Pb4SiGe3 [R3m] by r2SCAN+rVV10 → formation energy per atom 0.34 eV per atom
orthorhombic VYO4 [No. 63] by r2SCAN+rVV10 → formation energy per atom -3.23 eV per atom